Simulation summary

CCHC adsorbed on Rh(111) with an O precoverage of 13.9 nm⁻², surface cell area 1.01 nm² / optB88-vdW//rev-vdW-DF2 (remark: the same calculation in rev-vdW-DF2 missed its lab check on clean surfaces; the surface itself rearranges; the layer rearranges into a higher form than its reference, and a lower one may exist; an adsorbed state may be short-lived) / E_f (vs. CH₄(g), H₂(g)): 7.28 eV / change in adsorption energy relative to the clean surface (positive = weaker binding): 3.28 eV
(0001) face of SiC (4H polytype) bearing one OH per uppermost Si atom, N atom (in C5H9N2, which has no bond to the surface; bonded to 3 C; one of 2 alike) of reacted 1,3-dimethylimidazol-2-ylidene (turned into C5H9N2 (with H from the slab, with no bond to the surface)), adsorbed at an areal density of 1.02/nm² / HSE06 ΔSCF on r2SCAN+rVV10 geometries (remark: not checked against measurements; an idealized termination; other products may be lower; less sure, as electrons probably drifted into a level that the hole pulls down) / core-level N 1s binding-energy shift (relative to N bonded to 3 C in gaseous IMe): 1.83 eV